Simulation summary

| formula | space group | method | second-order elastic constant C44 [GPa] | second-order elastic constant C55 [GPa] | second-order elastic constant C66 [GPa] | second-order elastic constant C14 [GPa] | second-order elastic constant C15 [GPa] | second-order elastic constant C16 [GPa] |
|---|---|---|---|---|---|---|---|---|
| C12H12Br3N2Sb | P-1, no. 2 | r²SCAN+rVV10 | 2.0 | 2.7 | 22.5 | 0.4 | 1.0 | 21.0 |